Calculated properties

Crystal  Space group  Case  Method  Average volume per atom [Å^3/atom]
Ti<sub>3</sub>SiO<sub>8</sub>  C2/m, #12  +1% biaxial strain parallel to (001)  PET-OMat-S+D3(BJ) (machine-learned potential)  10